DFT results

According to vdW-DF-C09, a substitutional Cu impurity at the Pd site (Cu(Pd)) in a sheet of PdSnSe4 (1 out of 6) has a computed largest gap near EF of 0.248 eV and a computed HOMO-LUMO energy gap ΔEHL of 0.000 eV.
At the PBEsol level, Ba9Ga4 (I4/m, no. 87) shows a density of electronic states g(E) within roughly 0.4 eV on either side of the Fermi level of 1.103 states/eV per atom.
According to mBEEF, AgAl5 (P-3m1) has a density of electronic states g(E) within roughly 0.2 eV on either side of the Fermi level of 0.374 states/eV per atom.
At the HSEsol level, the (100) surface of Ta2Ge (Pnma) (6.8 Å film) shows a work function of 3.5 eV.
According to HSE06, Na2MnBr2Cl2 (Pmm2, no. 25) has a magnetic moment per atom of 0.7 μB/atom.
At the r2SCAN level, K2SrPbGe2O7 (P3) shows an E_form of -2.0 eV/atom.
At the r2SCAN level, As substituting for P (site 3 of 3) in Ga4Al3P7 (R3) (1 in 21) shows a substitutional energy of 0.2 eV.
At the HSE06 level, a neutral vacant Y site (Va(Y)) (3-fold site) in Y10Ga3As3 (P-62m, no. 189) (32-atom supercell) shows a density of electronic states g(E) within roughly 0.4 eV on either side of the Fermi level of 0.507 states/eV per atom.
At the PBEsol level, the neutral Al self-interstitial (Al(i)) in LiAlSi2O6 (C222, no. 21) (40-atom supercell) shows a total spin moment ms of the cell of 1 μB and a highest spin moment of any atom of 0.055 μB.
At the HSE06 level, the (11-20) surface plane of ScCrAs2 (R-3m, no. 166) (5.6 Å slab) shows a density of electronic states g(E) within roughly 0.2 eV on either side of the Fermi level of 0.278 states/eV per atom, a degree of spin polarisation around EF of 66.71 % and a highest spin moment of any atom of 3.594 μB.
At the HSE06 level, the (100) surface plane of matlockite-type BaFI (P4/nmm, no. 129) (9.2 Å slab) shows a computed direct band gap of 4.583 eV.
At the MACE-MPA-0 (machine-learned potential) level, Cs2Rh2NiS4 (Fmmm, no. 69) (remark: doubtful: it relaxed to a cell whose proportions differ from the given one's by over 8%) shows a min. optical phonon freq. at Γ (imag. as negative) of 51.18 1/cm.
According to HSE06, the (110) surface of Ru4RhAl5 (P4/mmm) (8.4 Å film) has a density of electronic states g(E) within roughly 0.2 eV on either side of the Fermi level of 0.493 states/eV per atom.
According to r2SCAN, the (110) surface plane of NaLi2Sb (Fm-3m, no. 225) (12.0 Å slab) has an E_surf of 0.6 J m⁻².
At the HSE06+D3 level, InSbSe3 (P3m1, no. 156) shows an atomic volume of 27 Å³ per atom.
At the PET-OMat-S (machine-learned potential) level, Pb substituting for Al (4-fold site) in CaPtAl4 (P21/m) (1 in 16) shows a substitutional energy of 1.4 eV.
According to r2SCAN, the (100) surface of CdHg2STe2 (Imm2) (6.7 Å film) has a mean NN distance of 2.664 Å, a geometric slab thickness excluding atomic radii of 5.117 Å and a shortest nearest-neighbor distance of 2.496 Å.
At the PBEsol level, CaRh3O4 (Pm-3n) shows a density of electronic states g(E) within roughly 0.4 eV on either side of the Fermi level of 0.903 states/eV per atom.
According to mBEEF, Mg2HfZn3 (P4/mmm, no. 123) has a computed VBM–CBM gap of 0.0 eV.
According to HISS, the (10-11) surface plane of Y2Pt6P (R-3m, no. 166) (14.0 Å slab) has a work function of 4.2 eV.
According to rVV10, a neutral vacant Te site (Va(Te)) (site 2 of 2) in NbMo3Se6Te2 (P3m1, no. 156) (36-atom cell, μi = μi(pure element)) has a ΔEf of 2.1 eV.
According to r²SCAN+D3(BJ)-ATM, the (100) surface plane of Sr2Cu2ZnO2S2 (I4/mmm, no. 139) (7.9 Å slab) has a CBM depth below vacuum of 3.0 eV.
According to r2SCAN, Zr3SiGe2 (C2/c, no. 15) has an E_form of -0.9 eV/atom.
At the r2SCAN level, LiAc2FeO6 (Fm-3m, no. 225) (remark: not the ground state) shows a lattice constant a of 7.783 Å.
According to PBEsol, the (10-11) surface plane of Ag2Al3 (R-3m, no. 166) (10.2 Å slab) has a computed VBM–CBM gap of 0.0 eV.
At the PBEsol level, a neutral Co-on-Sn antisite in La4CoSnBi (P21/m) (28-atom cell) (remark: doubtful: it relaxed to a cell whose proportions differ from the given one's by over 8%) shows a density of electronic states g(E) within roughly 0.4 eV on either side of the Fermi level of 0.735 states/eV per atom.
At the LDA level, the (11-20) surface plane of hexagonal lanthanum oxysulphide (P-3m1, no. 164) (6.0 Å slab) shows a CBM depth below vacuum of 2.0 eV.
According to PBEsol, Sc2MnC2 (C2/m) (remark: without LO-TO splitting) has a maximum zone-center phonon frequency (no LO-TO splitting) of 767 1/cm.
According to r²SCAN-L, the (100) surface plane of Zr4IrGa (I422, no. 97) (9.9 Å slab) has a density of electronic states g(E) within roughly 0.2 eV on either side of the Fermi level of 1.108 states/eV per atom.
According to HSE06, a neutral vacant Se site (Va(Se)) (site 1 of 4) in KLaGeSe4 (P21, no. 4) (28-atom supercell) has a computed largest gap near EF of 2.427 eV and a computed HOMO-LUMO energy gap ΔEHL of 2.427 eV.
According to BEEF-vdW, the (11-20) surface plane of SrGeF6 (strontium hexafluorogermanate) (R-3m, no. 166) (3.6 Å slab) has a CBM depth below vacuum of 3.4 eV.
At the PBEsol level, Al15SiP12As4 (Imm2) shows a computed largest gap near EF of 1.187 eV and a computed HOMO-LUMO energy gap ΔEHL of 0.000 eV.